DFT results

formula, symmetry, functional, theoretical band gap [eV]
PuPO4 monazite, -, r²SCAN+U, 1.85
C24H20BrNO3, P1, hybrid DFT (HSE06), 5.10
RbGeNbS5, P-1, r²SCAN+rVV10, 1.10
SrAg6Al2, P4/mmm, DFT (r2SCAN), 0.00
MnSc3O7, P2_1, r²SCAN+U, 0.65
Rb2Ti4H3F21, P-1, hybrid DFT (HSE06), 6.91
Y3ScSi2C, Immm, DFT (r2SCAN), 0.00
CsCmW2O8, C2/c, hybrid DFT (HSE06), 5.04
CsCaHCl2, P4/mmm, r²SCAN+rVV10, 3.83
V2CoRhGe2, Pm, hybrid DFT (HSE06), 1.29
LiAgPd2F6, R3, hybrid DFT (HSE06), 3.65
C20H22Ag2F12O4S4, P-1, hybrid DFT (HSE06), 3.73